La$_4$Ag$_2$N [P2$_1$/m] was studied in r2SCAN meta-GGA, where its magnetisation μ$_{0M}$ equals 0.054 T and its degree of spin polarisation at the Fermi energy equals 11 %. Within r²SCAN+U, monoclinic LiTl2UCl6 [No. 14] is found to have a magnetisation μ$_{0M}$ of 0.12 T.